First-principles data

Experimentally, CdCl2 (R-3m) has a cohesive energy of 2.57 eV per atom (heats of formation). Experimentally, CdCl2 (rhombohedral, R-3m) has a density of 4.08 g/cm³ (298 K). Within r2SCAN+rVV10, CdCl2 (P42/mnm) is found to have a density ρ of 4.07 g/cc, a decomposition energy ΔE_d (compound minus competing phases) of 24 meV atom⁻¹ and a cohesive energy (E_coh) of 2.72 eV per atom. The (11-24) surface of PtTe (P63/mmc) was studied in r2SCAN meta-GGA, where its workfunction equals 4.81 eV. Within r2SCAN meta-GGA, the (112) surface of Ti3Al (I4/mmm) is found to have a surface energy of 1.94 J m-2. TaMoS3 (P6322) was studied in r2SCAN meta-GGA, where its modulus of elasticity in shear equals 85 GPa and its Young's modulus equals 207 GPa.